(10-1) NiCuLa₂O₅ surface (space group P2/c); r²SCAN+U; E_surf: 0.91 J m⁻²
(-111) TiHfLa₃LiO₉ surface (space group P1); DFT (r2SCAN); E_surf: 1.25 J m⁻²